Simulation summary

Q: What does LDA give for Se at the Cl position in Ca2H2ClBr in P4mm, tetragonal (1 in every 4 substituted) (remark: doubtful: the moment doesn't fit the electron count, so bands are partly filled on this k-mesh)?
A: The net spin moment of the cell is 0.795 μB and the largest spin moment on one atom is 0.354 μB.